First-principles data

According to PBEsol, Co3Cu (P-3m1) (+0.75% biaxial strain in the (11-20) plane) has a volume of 11 Å³/atom.
According to vdW-DF-cx, hexagonal zinc tin nitride (ZnSnN₂) (No. 187) has a volume of 15 Å³/atom.
At the LDA level, rhombohedral La₂GaScO₆ (No. 148) shows an electron effective mass of 2.12 m_e.
At the r²SCAN level, trigonal CuCdGaO₃ (No. 156) shows a lattice constant a of 3.065 Å, a lattice constant c of 8.221 Å, a density of 7.292 g/cm³, a mean distance to the nearest neighbour of 2.100 Å, a shortest distance from O to its first shell of neighbours of 1.998 Å and a longest distance from O to its first shell of neighbours of 2.287 Å.
According to SevenNet-l3i5 (machine-learned potential), tetragonal TiTaCo₆ (No. 123) has a shear modulus (Hill average) of 61.90 GPa, a Young's modulus (Hill average) of 167.2 GPa, an elastic constant C11 of 240.2 GPa, an elastic constant C12 of 162.8 GPa, an elastic constant C13 of 161.4 GPa and an elastic constant C33 of 232.7 GPa.
At the r²SCAN level, rhombohedral Au₄Li (No. 166) shows a calculated band gap of 0.0 eV.
At the PBEsol level, AlN (P-6m2) shows an energy relative to the wurtzite structure of 760.2 meV/atom.
According to MACE-MPA-0 (machine-learned potential), tetragonal Hf₂Si₂SeS (No. 99) (+1.5% [001] uniaxial strain) has a lowest optical phonon at the zone centre (negative if imaginary) of 90.55 cm⁻¹.
According to PET-OMat-S (machine-learned potential), rhombohedral ScBi₂TiO₆ (No. 146) has a lowest optical phonon at the zone centre (negative if imaginary) of 47.58 cm⁻¹.
According to PET-OMat-S (machine-learned potential), orthorhombic CrVO4 (Cmcm) (+0.8% biaxial strain in the (010) plane) (remark: not the ground state) has an energy relative to the unstrained cell of 1.002 meV/atom and a mean in-plane stress, positive in tension of 1.619 GPa.
According to PBEsol, tetragonal YSc₂N₃ (No. 139) ((001) plane strained biaxially by +1.6%) has a calculated band gap of 0.0 eV.
At the r²SCAN level, tetragonal ordered Hf₀.₅Ti₀.₅O₂ (No. 115) shows a volume of 10 Å³/atom.
Experimentally, unstrained CoFe (CsCl type (B2), Pm-3m) has a saturation moment per atom of 2.35 μB (atomically ordered). At the PBEsol level, orthorhombic CoFe (No. 65) (+1% [001] uniaxial strain) (remark: doubtful) shows a magnetic moment of 2.1 μB/atom.
At the RPBE level, rhombohedral Bi₂ScAlO₆ (No. 146) shows a calculated band gap of 3.0 eV.
At the PBE0@PBE level, orthorhombic caesium lead triiodide (CsPbI₃) (No. 38) shows a calculated band gap of 2.6 eV.
At the SCAN level, rhombohedral In₂NP (No. 160) shows a calculated band gap of 0.0 eV.